{"formula": "AlB2-type ErSi2", "xc": "HSEsol", "mean atomic volume [Å^3/atom]": 18.0}